Relaxed structures from a DFT study of these cases:
- the reaction Ru(tmm)(CO)3 → C7H5O3Ru* + H* (by C-H scission; Ru(tmm)(CO)3 = tricarbonyl(trimethylenemethane)ruthenium) at a full inhibitor layer of dichlorodimethylsilane (bound by SiMe2Cl2 → SiC2H5Cl2* + ½ H2; 2.5 per nm²) on bare Ru(0001)
- the reaction Ru(tmm)(CO)3 → Ru(tmm)(CO)2* + CO* (Ru(tmm)(CO)3 = tricarbonyl(trimethylenemethane)ruthenium) at a full inhibitor layer of dichlorodimethylsilane (bound by SiMe2Cl2 → SiC2H5Cl2* + ½ H2; 2.5 per nm²) on bare Ru(0001)
- the reaction Ru(tmm)(CO)3 → Ru(tmm)(CO)2* + CO* (Ru(tmm)(CO)3 = tricarbonyl(trimethylenemethane)ruthenium) at a full inhibitor layer of dichlorodimethylsilane (bound by SiMe2Cl2 → SiC2H5Cl2* + ½ H2; 2.5 per nm²), less one molecule per cell, on bare Ru(0001)

They can include metastable forms and reference structures, such as a clean host or a free molecule. Learned potentials proposed many of the starting structures, and made any amorphous part.

A slab (C15Cl8H26O3Ru101Si4), relaxed in r2SCAN+rVV10 with the first 50 atoms held:
157
Lattice="13.485 0 0 -6.7425 11.6784 0 0 0 27.5" pbc="T T F"
Ru 0 1.557 6
Ru 2.697 1.557 6
Ru 5.394 1.557 6
Ru 8.091 1.557 6
Ru 10.788 1.557 6
Ru -1.349 3.893 6
Ru 1.348 3.893 6
Ru 4.045 3.893 6
Ru 6.742 3.893 6
Ru 9.439 3.893 6
Ru -2.697 6.229 6
Ru 0 6.229 6
Ru 2.697 6.229 6
Ru 5.394 6.229 6
Ru 8.091 6.229 6
Ru -4.046 8.564 6
Ru -1.349 8.564 6
Ru 1.348 8.564 6
Ru 4.045 8.564 6
Ru 6.742 8.564 6
Ru -5.394 10.9 6
Ru -2.697 10.9 6
Ru 0 10.9 6
Ru 2.697 10.9 6
Ru 5.394 10.9 6
Ru 1.348 0.779 8.126
Ru 4.045 0.779 8.126
Ru 6.742 0.779 8.126
Ru 9.439 0.779 8.126
Ru 12.136 0.779 8.126
Ru 0 3.114 8.126
Ru 2.697 3.114 8.126
Ru 5.394 3.114 8.126
Ru 8.091 3.114 8.126
Ru 10.788 3.114 8.126
Ru -1.349 5.45 8.126
Ru 1.348 5.45 8.126
Ru 4.045 5.45 8.126
Ru 6.742 5.45 8.126
Ru 9.439 5.45 8.126
Ru -2.697 7.786 8.126
Ru 0 7.786 8.126
Ru 2.697 7.786 8.126
Ru 5.394 7.786 8.126
Ru 8.091 7.786 8.126
Ru -4.046 10.121 8.126
Ru -1.349 10.121 8.126
Ru 1.348 10.121 8.126
Ru 4.045 10.121 8.126
Ru 6.742 10.121 8.126
Ru 8.102 1.544 10.198
Ru 1.364 3.884 10.231
Ru 4.056 3.898 10.226
Ru 6.731 3.88 10.243
Ru -0.01 6.23 10.23
Ru 2.706 6.225 10.25
Ru 8.084 6.248 10.198
Ru 1.353 8.555 10.226
Ru 4.045 8.568 10.23
Ru -5.399 10.903 10.242
Ru -2.708 10.907 10.245
Ru 2.689 10.909 10.233
Ru -0.001 1.536 10.26
Ru 2.697 1.553 10.252
Ru 5.4 1.561 10.281
Ru 10.781 1.554 10.254
Ru -1.369 3.904 10.259
Ru 9.442 3.902 10.255
Ru -2.698 6.222 10.29
Ru 5.386 6.23 10.266
Ru -4.05 8.55 10.259
Ru -1.352 8.553 10.268
Ru 6.729 8.556 10.253
Ru 0.001 10.919 10.268
Ru 5.404 10.91 10.268
Ru 4.046 0.747 12.332
Ru 9.436 0.787 12.334
Ru 12.065 0.776 12.344
Ru 0.016 3.101 12.262
Ru 2.666 3.077 12.317
Ru 5.341 3.139 12.301
Ru 8.083 3.088 12.294
Ru 10.782 3.135 12.292
Ru 6.708 5.429 12.312
Ru 1.33 5.451 12.268
Ru 4.026 5.454 12.333
Ru 0.025 7.819 12.288
Ru 2.678 7.815 12.318
Ru 5.341 7.794 12.274
Ru 8.049 7.788 12.324
Ru -4.038 10.098 12.277
Ru -1.368 10.122 12.277
Ru 1.363 10.08 12.308
Ru 4.037 10.127 12.269
Ru 6.737 10.067 12.335
Ru 9.381 5.433 12.416
Ru -2.685 7.819 12.352
Ru 1.32 0.795 12.511
Ru 6.739 0.779 12.508
Ru -1.286 5.399 12.501
C 8.216 1.536 13.805
C 8.033 6.285 13.752
C 1.512 2.373 13.88
C 1.505 8.444 14.049
H 8.092 2.693 14.081
H 7.134 5.566 14.086
H 0.551 2.847 14.246
Si -2.816 5.625 14.271
H 0.504 8.02 14.328
Cl 0.212 5.412 14.431
H 1.464 9.528 14.356
Si 0.583 0.221 14.616
Si 5.995 0.696 14.661
H 8.203 6.764 14.722
Cl -2.76 11.374 14.671
H 8.529 1.178 14.794
H 2.171 2.413 14.756
Cl 7.083 9.728 14.824
Cl 11.975 0.84 14.865
Cl 3.795 5.999 14.93
Cl -2.665 7.747 14.911
H 4.385 9.578 15.022
H 4.766 2.778 15.184
Si 2.701 7.81 15.322
C 5.539 2.19 15.69
H 6.412 2.832 15.833
H 10.651 3.707 15.806
C 10.621 4.792 15.938
C 3.871 9.123 15.87
Cl 0.175 11.096 16.074
C 1.122 0.559 16.382
H 3.289 9.897 16.378
H 9.692 5.057 16.451
H 2.153 0.25 16.554
H 1.024 1.619 16.619
H -2.022 5.102 16.558
O 6.629 6.919 16.624
H 4.623 8.735 16.558
H 5.175 1.881 16.671
Cl 1.666 7.222 17.025
H -6.271 11.67 17.05
C 6.458 6.215 17.513
H 3.652 4.833 17.636
O 7.887 2.746 18.174
H 4.14 3.191 18.307
C 4.142 4.268 18.419
C 7.237 3.633 18.493
Ru 6.139 5.106 19.031
H 3.865 6.841 19.047
C 4.2 4.815 19.737
C 4.357 6.234 19.797
C 7.435 5.937 20.165
H 5.015 2.994 20.593
C 5 4.075 20.664
H 4.522 6.7 20.761
O 8.181 6.438 20.873
H 5.177 4.49 21.648

A slab (C15Cl8H26O3Ru101Si4), relaxed in r2SCAN+rVV10 with the first 50 atoms held:
157
Lattice="13.485 0 0 -6.7425 11.6784 0 0 0 27.5" pbc="T T F"
Ru 0 1.557 6
Ru 2.697 1.557 6
Ru 5.394 1.557 6
Ru 8.091 1.557 6
Ru 10.788 1.557 6
Ru -1.349 3.893 6
Ru 1.348 3.893 6
Ru 4.045 3.893 6
Ru 6.742 3.893 6
Ru 9.439 3.893 6
Ru -2.697 6.229 6
Ru 0 6.229 6
Ru 2.697 6.229 6
Ru 5.394 6.229 6
Ru 8.091 6.229 6
Ru -4.046 8.564 6
Ru -1.349 8.564 6
Ru 1.348 8.564 6
Ru 4.045 8.564 6
Ru 6.742 8.564 6
Ru -5.394 10.9 6
Ru -2.697 10.9 6
Ru 0 10.9 6
Ru 2.697 10.9 6
Ru 5.394 10.9 6
Ru 1.348 0.779 8.126
Ru 4.045 0.779 8.126
Ru 6.742 0.779 8.126
Ru 9.439 0.779 8.126
Ru 12.136 0.779 8.126
Ru 0 3.114 8.126
Ru 2.697 3.114 8.126
Ru 5.394 3.114 8.126
Ru 8.091 3.114 8.126
Ru 10.788 3.114 8.126
Ru -1.349 5.45 8.126
Ru 1.348 5.45 8.126
Ru 4.045 5.45 8.126
Ru 6.742 5.45 8.126
Ru 9.439 5.45 8.126
Ru -2.697 7.786 8.126
Ru 0 7.786 8.126
Ru 2.697 7.786 8.126
Ru 5.394 7.786 8.126
Ru 8.091 7.786 8.126
Ru -4.046 10.121 8.126
Ru -1.349 10.121 8.126
Ru 1.348 10.121 8.126
Ru 4.045 10.121 8.126
Ru 6.742 10.121 8.126
Ru 8.104 1.54 10.204
Ru 2.706 1.569 10.248
Ru -1.352 3.904 10.238
Ru 4.053 3.899 10.23
Ru -2.696 6.23 10.244
Ru -0.014 6.227 10.244
Ru 2.703 6.212 10.243
Ru 8.098 6.223 10.216
Ru 1.342 8.55 10.238
Ru 4.046 8.552 10.232
Ru 6.739 8.565 10.225
Ru -5.401 10.896 10.249
Ru 2.683 10.909 10.234
Ru -0.01 1.551 10.254
Ru 5.41 1.564 10.282
Ru 10.781 1.558 10.253
Ru 1.363 3.896 10.256
Ru 6.733 3.882 10.255
Ru 9.442 3.898 10.253
Ru 5.393 6.22 10.265
Ru -4.055 8.581 10.269
Ru -1.351 8.581 10.262
Ru -2.704 10.9 10.259
Ru -0.008 10.921 10.27
Ru 5.418 10.908 10.287
Ru 4.048 0.759 12.348
Ru 9.454 0.777 12.328
Ru 0.001 3.145 12.305
Ru 2.661 3.101 12.341
Ru 8.094 3.104 12.301
Ru 5.344 3.153 12.306
Ru 10.796 3.152 12.287
Ru -1.383 5.441 12.271
Ru 6.759 5.423 12.306
Ru 1.31 5.491 12.314
Ru 4.047 5.452 12.337
Ru 9.415 5.464 12.319
Ru -2.682 7.805 12.328
Ru -0.037 7.794 12.267
Ru 2.679 7.833 12.273
Ru 5.399 7.795 12.269
Ru 8.103 7.762 12.279
Ru -4.037 10.11 12.306
Ru -1.367 10.12 12.298
Ru 1.327 10.06 12.309
Ru 4.009 10.13 12.262
Ru 12.067 0.796 12.361
Ru 1.343 0.865 12.408
Ru 6.737 0.781 12.521
Ru 6.721 10.069 12.496
C 8.246 1.517 13.784
C 1.439 2.399 13.846
C 8.252 6.172 14.039
H 8.151 2.684 14.064
H 0.418 2.886 14.148
H 8.026 7.269 14.241
C 2.47 8.861 14.164
Si -6.273 11.534 14.267
H 7.33 5.624 14.38
Cl 5.86 8.807 14.429
H 1.51 9.356 14.452
H 3.289 9.488 14.554
Si 6.022 0.827 14.698
Cl 3.899 0.327 14.843
H 8.564 1.165 14.776
H 1.934 2.362 14.822
Cl 0.79 6.11 14.813
Cl 12.045 0.827 14.903
Cl 4.035 5.934 14.949
Cl -2.615 7.584 15.019
Si 2.471 7.334 15.198
H 5.391 3.141 15.308
Si 9.534 5.99 15.356
Cl 10.592 4.21 15.452
C 5.964 2.346 15.798
H -4.871 10.318 15.902
H 6.965 2.72 16.023
C -5.683 11.044 15.973
Cl 0.05 11.029 16.027
H 1.415 0.241 16.52
H 6.968 10.599 16.52
H 5.471 2.085 16.736
C 2.392 7.674 17.015
O 2.915 3.458 17.086
C 8.891 6.25 17.074
H 8.357 7.201 17.137
H 1.467 8.221 17.22
H 8.195 5.445 17.327
H 3.232 8.309 17.306
H 2.412 6.763 17.614
C 3.62 3.95 17.841
H 9.7 6.243 17.806
O 5.688 7.232 17.751
C 5.314 6.279 18.263
O 7.228 3.078 18.942
C 6.267 3.696 19.007
Ru 4.684 4.75 19.221
H 2.008 5.356 20.022
C 2.982 5.756 20.275
H 3.06 6.836 20.302
H 2.83 3.12 20.656
C 3.785 3.569 20.9
C 3.848 4.982 21.11
C 5.166 5.513 21.271
H 5.292 6.587 21.32
H 4.494 2.932 21.414
H 5.906 4.922 21.796

A slab (C15Cl8H26O3Ru101Si4), relaxed in r2SCAN+rVV10 with the first 50 atoms held:
157
Lattice="13.485 0 0 -6.7425 11.6784 0 0 0 27.5" pbc="T T F"
Ru 0 1.557 6
Ru 2.697 1.557 6
Ru 5.394 1.557 6
Ru 8.091 1.557 6
Ru 10.788 1.557 6
Ru -1.349 3.893 6
Ru 1.348 3.893 6
Ru 4.045 3.893 6
Ru 6.742 3.893 6
Ru 9.439 3.893 6
Ru -2.697 6.229 6
Ru 0 6.229 6
Ru 2.697 6.229 6
Ru 5.394 6.229 6
Ru 8.091 6.229 6
Ru -4.046 8.564 6
Ru -1.349 8.564 6
Ru 1.348 8.564 6
Ru 4.045 8.564 6
Ru 6.742 8.564 6
Ru -5.394 10.9 6
Ru -2.697 10.9 6
Ru 0 10.9 6
Ru 2.697 10.9 6
Ru 5.394 10.9 6
Ru 1.348 0.779 8.126
Ru 4.045 0.779 8.126
Ru 6.742 0.779 8.126
Ru 9.439 0.779 8.126
Ru 12.136 0.779 8.126
Ru 0 3.114 8.126
Ru 2.697 3.114 8.126
Ru 5.394 3.114 8.126
Ru 8.091 3.114 8.126
Ru 10.788 3.114 8.126
Ru -1.349 5.45 8.126
Ru 1.348 5.45 8.126
Ru 4.045 5.45 8.126
Ru 6.742 5.45 8.126
Ru 9.439 5.45 8.126
Ru -2.697 7.786 8.126
Ru 0 7.786 8.126
Ru 2.697 7.786 8.126
Ru 5.394 7.786 8.126
Ru 8.091 7.786 8.126
Ru -4.046 10.121 8.126
Ru -1.349 10.121 8.126
Ru 1.348 10.121 8.126
Ru 4.045 10.121 8.126
Ru 6.742 10.121 8.126
Ru -0.008 1.546 10.246
Ru 8.103 1.543 10.205
Ru 2.713 1.562 10.236
Ru 1.367 3.889 10.234
Ru 4.055 3.897 10.212
Ru 6.752 3.885 10.248
Ru 2.705 6.232 10.246
Ru 5.398 6.217 10.247
Ru 8.079 6.225 10.195
Ru 1.352 8.549 10.231
Ru 4.039 8.557 10.227
Ru 6.739 8.565 10.232
Ru -5.396 10.89 10.237
Ru 2.684 10.908 10.241
Ru 5.41 1.555 10.272
Ru 10.779 1.561 10.252
Ru -1.359 3.904 10.25
Ru 9.435 3.92 10.278
Ru -2.71 6.227 10.289
Ru -0.011 6.225 10.279
Ru -4.055 8.563 10.27
Ru -1.351 8.564 10.266
Ru -2.701 10.896 10.253
Ru -0.004 10.917 10.267
Ru 5.405 10.913 10.264
Ru 4.046 0.752 12.34
Ru 9.442 0.783 12.329
Ru 12.069 0.811 12.348
Ru 0.02 3.12 12.269
Ru 2.669 3.083 12.314
Ru 8.091 3.095 12.317
Ru 10.787 3.129 12.286
Ru 5.357 3.169 12.299
Ru 4.075 5.441 12.282
Ru 6.681 5.417 12.342
Ru 1.389 5.45 12.307
Ru -2.693 7.844 12.345
Ru 0.03 7.819 12.303
Ru 2.655 7.804 12.326
Ru 5.341 7.777 12.273
Ru 8.069 7.793 12.296
Ru -4.05 10.108 12.295
Ru -1.361 10.13 12.283
Ru 1.348 10.093 12.292
Ru 4.032 10.122 12.279
Ru 1.357 0.846 12.38
Ru -1.334 5.42 12.35
Ru 6.711 10.103 12.434
Ru 6.735 0.781 12.523
Ru 9.429 5.45 12.514
C 8.232 1.501 13.806
C 1.474 2.342 13.84
C 7.916 6.21 13.76
H 8.13 2.654 14.097
H 7.972 7.367 14.068
C 1.521 8.33 14.114
H 0.472 2.814 14.154
H 0.392 8.108 14.217
Cl 5.33 9.205 14.219
Si -6.248 11.532 14.245
H 1.584 9.389 14.457
Si -3.223 5.802 14.603
Si 5.955 0.854 14.681
H 7.572 5.811 14.72
Cl 3.849 0.283 14.814
H 8.537 1.113 14.788
H 2.004 2.29 14.797
Cl 12.104 0.922 14.864
Cl -1.216 5.056 14.887
Cl 1.935 5.292 14.851
Cl -2.735 7.933 14.908
H 5.254 3.163 15.235
Si 1.975 7.277 15.571
C 5.847 2.396 15.745
H 6.835 2.813 15.948
H -4.926 10.248 15.893
C -5.733 10.98 15.953
Cl -0.051 11.064 16.025
O 3.16 10.494 16.125
H 9.007 4.439 16.233
C 9.538 5.392 16.283
Cl 3.849 7.392 16.395
H 6.889 10.525 16.443
H 1.344 0.151 16.552
H 8.833 6.162 16.6
H -0.255 7.324 16.606
H 5.366 2.155 16.696
H 9.45 2.249 16.818
H 10.325 5.309 17.034
C 0.771 7.413 16.968
C 3.168 11.002 17.151
H 11.786 1.823 17.419
H 0.883 8.395 17.436
H 0.955 6.647 17.723
C 9.181 2.184 17.867
H 8.175 2.492 18.124
C 11.478 1.748 18.454
Ru 9.821 0.267 18.805
C 10.222 2.308 18.843
H 12.27 1.692 19.19
C 1.348 11.295 19.295
O 0.307 10.939 19.609
C 4.092 10.722 19.874
C 9.823 2.037 20.188
H 8.833 2.336 20.51
O 4.726 10.016 20.513
H 10.583 1.995 20.959

A slab (C8Cl8H20Ru100Si4), relaxed in r2SCAN+rVV10 with the first 50 atoms held:
140
Lattice="13.485 0 0 -6.7425 11.6784 0 0 0 25" pbc="T T F"
Ru 0 1.557 6
Ru 2.697 1.557 6
Ru 5.394 1.557 6
Ru 8.091 1.557 6
Ru 10.788 1.557 6
Ru -1.349 3.893 6
Ru 1.348 3.893 6
Ru 4.045 3.893 6
Ru 6.742 3.893 6
Ru 9.439 3.893 6
Ru -2.697 6.229 6
Ru 0 6.229 6
Ru 2.697 6.229 6
Ru 5.394 6.229 6
Ru 8.091 6.229 6
Ru -4.046 8.564 6
Ru -1.349 8.564 6
Ru 1.348 8.564 6
Ru 4.045 8.564 6
Ru 6.742 8.564 6
Ru -5.394 10.9 6
Ru -2.697 10.9 6
Ru 0 10.9 6
Ru 2.697 10.9 6
Ru 5.394 10.9 6
Ru 1.348 0.779 8.126
Ru 4.045 0.779 8.126
Ru 6.742 0.779 8.126
Ru 9.439 0.779 8.126
Ru 12.136 0.779 8.126
Ru 0 3.114 8.126
Ru 2.697 3.114 8.126
Ru 5.394 3.114 8.126
Ru 8.091 3.114 8.126
Ru 10.788 3.114 8.126
Ru -1.349 5.45 8.126
Ru 1.348 5.45 8.126
Ru 4.045 5.45 8.126
Ru 6.742 5.45 8.126
Ru 9.439 5.45 8.126
Ru -2.697 7.786 8.126
Ru 0 7.786 8.126
Ru 2.697 7.786 8.126
Ru 5.394 7.786 8.126
Ru 8.091 7.786 8.126
Ru -4.046 10.121 8.126
Ru -1.349 10.121 8.126
Ru 1.348 10.121 8.126
Ru 4.045 10.121 8.126
Ru 6.742 10.121 8.126
Ru -0.014 1.563 10.244
Ru 2.699 1.555 10.246
Ru 8.094 1.557 10.234
Ru -1.346 3.896 10.247
Ru 6.755 3.893 10.219
Ru 9.455 3.906 10.217
Ru 2.697 6.236 10.245
Ru -4.038 8.563 10.232
Ru 1.341 8.557 10.233
Ru 4.047 8.566 10.24
Ru -0.018 10.914 10.242
Ru 5.392 1.548 10.25
Ru 10.789 1.558 10.26
Ru 1.337 3.889 10.251
Ru 4.046 3.897 10.251
Ru -2.702 6.232 10.276
Ru 0.01 6.235 10.277
Ru 5.379 6.223 10.27
Ru 8.1 6.211 10.254
Ru -1.359 8.559 10.277
Ru 6.741 8.575 10.253
Ru -5.401 10.887 10.253
Ru -2.688 10.89 10.276
Ru 2.691 10.912 10.251
Ru 5.399 10.904 10.251
Ru 1.348 0.785 12.283
Ru 4.022 0.761 12.304
Ru 9.481 0.802 12.304
Ru 12.105 0.799 12.291
Ru -0.056 3.11 12.297
Ru 2.691 3.126 12.283
Ru 5.436 3.129 12.3
Ru 8.065 3.092 12.293
Ru 10.795 3.101 12.288
Ru -1.349 5.445 12.301
Ru 1.332 5.422 12.326
Ru 4.024 5.423 12.317
Ru 6.739 5.515 12.336
Ru -0.043 7.739 12.302
Ru -2.7 7.778 12.303
Ru 5.41 7.761 12.295
Ru 8.094 7.774 12.278
Ru -1.326 10.09 12.35
Ru 1.375 10.125 12.271
Ru 4.007 10.139 12.312
Ru 6.717 10.137 12.34
Ru -4.066 10.171 12.326
Ru 9.456 5.419 12.358
Ru 2.683 7.811 12.437
Ru 6.748 0.799 12.511
C 6.888 2.411 13.831
C 6.813 6.893 14.025
C 2.66 9.319 13.981
C -4.182 11.582 14.031
H 5.846 2.839 14.125
H 1.766 0.734 14.177
H 7.685 7.633 14.164
Cl 2.725 4.421 14.31
H 5.903 7.488 14.319
H 1.749 9.897 14.286
H 3.504 0.402 14.369
H 3.554 9.829 14.418
Si 6.538 0.295 14.744
H 7.466 2.571 14.748
Si 2.429 7.575 14.708
Cl -0.891 9.858 14.808
Cl 6.684 10.156 14.909
Cl 9.161 5.196 15.076
H 0.013 7.204 15.189
H 5.378 4.197 15.367
Si -4.781 10.539 15.43
Si 7.201 5.87 15.522
H 4.533 1.555 15.642
Cl -3.776 8.785 15.714
C 0.943 7.181 15.758
Cl 8.324 0.195 15.881
C 5.361 0.974 16.053
C 6.081 4.531 16.127
Cl 3.997 7.271 16.065
H 1.071 6.174 16.16
H 6.668 3.687 16.49
H 4.963 0.152 16.65
H 0.879 7.883 16.594
H 5.92 1.626 16.725
H 1.252 0.625 16.978
H 5.512 4.935 16.964
C -4.924 11.375 17.074
Cl 7.43 7.028 17.229
H -3.938 11.607 17.478
H -5.44 10.722 17.781

A slab (C15Cl8H26O3Ru101Si4), relaxed in r2SCAN+rVV10 with the first 50 atoms held:
157
Lattice="13.485 0 0 -6.7425 11.6784 0 0 0 27.5" pbc="T T F"
Ru 0 1.557 6
Ru 2.697 1.557 6
Ru 5.394 1.557 6
Ru 8.091 1.557 6
Ru 10.788 1.557 6
Ru -1.349 3.893 6
Ru 1.348 3.893 6
Ru 4.045 3.893 6
Ru 6.742 3.893 6
Ru 9.439 3.893 6
Ru -2.697 6.229 6
Ru 0 6.229 6
Ru 2.697 6.229 6
Ru 5.394 6.229 6
Ru 8.091 6.229 6
Ru -4.046 8.564 6
Ru -1.349 8.564 6
Ru 1.348 8.564 6
Ru 4.045 8.564 6
Ru 6.742 8.564 6
Ru -5.394 10.9 6
Ru -2.697 10.9 6
Ru 0 10.9 6
Ru 2.697 10.9 6
Ru 5.394 10.9 6
Ru 1.348 0.779 8.126
Ru 4.045 0.779 8.126
Ru 6.742 0.779 8.126
Ru 9.439 0.779 8.126
Ru 12.136 0.779 8.126
Ru 0 3.114 8.126
Ru 2.697 3.114 8.126
Ru 5.394 3.114 8.126
Ru 8.091 3.114 8.126
Ru 10.788 3.114 8.126
Ru -1.349 5.45 8.126
Ru 1.348 5.45 8.126
Ru 4.045 5.45 8.126
Ru 6.742 5.45 8.126
Ru 9.439 5.45 8.126
Ru -2.697 7.786 8.126
Ru 0 7.786 8.126
Ru 2.697 7.786 8.126
Ru 5.394 7.786 8.126
Ru 8.091 7.786 8.126
Ru -4.046 10.121 8.126
Ru -1.349 10.121 8.126
Ru 1.348 10.121 8.126
Ru 4.045 10.121 8.126
Ru 6.742 10.121 8.126
Ru 0 1.543 10.238
Ru 8.082 1.573 10.215
Ru -1.363 3.892 10.184
Ru 1.362 3.9 10.219
Ru 6.723 3.885 10.21
Ru 9.447 3.895 10.227
Ru 2.697 6.226 10.222
Ru 8.091 6.222 10.242
Ru -4.04 8.562 10.214
Ru 1.344 8.563 10.23
Ru 4.048 8.563 10.243
Ru 2.706 1.569 10.252
Ru 5.408 1.561 10.282
Ru 10.813 1.556 10.278
Ru 4.053 3.894 10.272
Ru -2.694 6.23 10.28
Ru -0.002 6.221 10.272
Ru 5.385 6.222 10.254
Ru -1.353 8.561 10.265
Ru 6.739 8.576 10.255
Ru -5.398 10.883 10.26
Ru -2.696 10.894 10.253
Ru -0.005 10.925 10.271
Ru 2.693 10.918 10.255
Ru 5.409 10.92 10.286
Ru 1.36 0.742 12.269
Ru 4.039 0.773 12.299
Ru 9.41 0.839 12.292
Ru 0.039 3.121 12.287
Ru 2.731 3.128 12.317
Ru 5.385 3.149 12.3
Ru 8.079 3.159 12.29
Ru 10.843 3.152 12.298
Ru 9.425 5.402 12.35
Ru 1.363 5.478 12.273
Ru 4.016 5.466 12.327
Ru 6.751 5.484 12.319
Ru -0.014 7.746 12.33
Ru -2.698 7.79 12.328
Ru 2.659 7.828 12.304
Ru 5.416 7.762 12.286
Ru 8.092 7.777 12.271
Ru -1.335 10.11 12.334
Ru 1.363 10.093 12.293
Ru 4.039 10.094 12.276
Ru -4.042 10.159 12.318
Ru -1.358 5.43 12.417
Ru 6.747 10.111 12.359
Ru 6.715 0.807 12.538
Ru 12.046 0.821 12.501
C 7.994 1.831 13.817
C -1.393 6.882 13.796
C 6.8 6.855 14.012
C 2.731 9.099 14.031
H 8.889 1.207 14.133
C 0.871 3.091 14.104
C -4.11 11.472 14.051
H 1.77 0.529 14.21
H 7.664 7.589 14.176
H 5.887 7.43 14.335
H 3.64 9.725 14.258
H 3.53 0.382 14.361
H 1.854 9.72 14.358
H 10.246 0.166 14.588
C 11.302 0.429 14.588
Ru -1.066 3.097 14.582
O 1.999 3.078 14.553
Si 6.394 0.283 14.771
H 7.776 2.36 14.754
Cl -1.153 9.95 14.803
H 5.127 11.216 14.813
H 6.038 3.632 14.925
Cl 3.462 5.837 14.871
Cl 9.273 5.306 14.957
O -1.458 7.05 14.972
Cl 6.913 9.934 14.963
H 9.702 2.535 15.416
Si 7.258 5.73 15.405
Si 2.812 7.83 15.387
H 4.523 1.819 15.521
Si -4.591 10.417 15.499
C 11.563 1.445 15.615
H 0.156 0.918 15.829
C 6.329 4.195 15.814
H 0.453 7.26 15.828
C 10.672 2.51 15.884
C -0.835 4.394 15.871
Cl -3.765 8.602 15.867
C 5.262 1.167 15.989
C -0.6 1.634 16.118
Cl 1.245 11.507 16.147
H 5.433 4.455 16.379
C 1.307 7.61 16.403
H 6.964 3.582 16.457
H 4.751 0.408 16.585
Cl 4.341 8.412 16.649
H 5.858 1.76 16.68
H 10.748 3.042 16.825
O -0.648 5.091 16.767
H 1.054 8.577 16.845
H 2.046 0.704 17.021
H -0.455 2.102 17.084
C -4.637 11.3 17.134
Cl 7.349 6.686 17.238
H 1.506 6.895 17.203
H -5.491 10.956 17.722
H -3.733 11.056 17.695
